Computed values

According to PBE, AsNbSe4 in Cmmm has a calculated electronic band gap of 0.0 eV.
According to PBEsol, alpha-NaS (+0.8% biaxial strain parallel to (0001)) has a calculated electronic band gap of 0.7 eV.